P63/mmc K3P(0001) on P63/mmc SrIn2P2(0001) by r2SCAN+rVV10 → work of separation 0.68 J m-2, shortest nearest-neighbor distance across the interface 3.27 angstrom, interface dipole potential -2.83 eV